| Compound | Symmetry | Method | Result |
|---|---|---|---|
| Pd2CuGa | P4/mmm | r2SCAN | ΔE_f -0.48 eV atom⁻¹ |
| 2H-NbTe2 | P63/mmc | r2SCAN+rVV10 | bulk modulus B 33 GPa |